Computed values

Within TASK, an O vacancy next to 2 substitutional N on 2 neighboring O sites, near the interface of amorphous HfO2 on amorphous InGaZn4O7 (0.6 Å from interface 1 on the amorphous InGaZn4O7 side) (remark: one site in one model; one charge is only metastable; includes a wider rearrangement of the stack; the same calculation in HSE06 missed its lab check) is found to have a (0/-1) charge transition level above the VBM of amorphous InGaZn4O7 of 4.06 eV.
O vacancy with added S near the amorphous Al2O3/amorphous InGaZn4O7 interface (0.1 Å from interface 1 on the amorphous Al2O3 side) was studied in HISS (remark: one site in one model; a metastable level in HSE06; the defect moves or rebonds away from this site; its depth differs with its charge; the same calculation in HSE06 missed its lab check), where its (+4/+3) charge transition level above the VBM of amorphous InGaZn4O7 equals 2.08 eV.